At the PBEsol level, CuInP2S6-type monolayer CuInP2S6 (relaxed from a polar start, dipole pointing up) (remark: the same calculation in r2SCAN+rVV10 missed its lab check; another form is lower than the polar one) shows a height of the mobile cation above the layer's middle of 1.371 Å.